[HSE06 hybrid DFT] Pt2SnSb3 (platinum tin antimonide) (Pm, monoclinic), neutral V_Sb center (site 3 of 3), 24-atom cell, from the pure elements (remark: doubtful: it includes the strain energy of another functional's geometry): defect formation energy = 3.14 eV
[BEEF-vdW] Ta3Nb3W2C4 (tantalum niobium tungsten carbide) (P3m1, trigonal), neutral V_Ta center (site 2 of 3), 48-atom cell, from the pure elements (remark: doubtful: it includes the strain energy of another functional's geometry): defect formation energy = 4.37 eV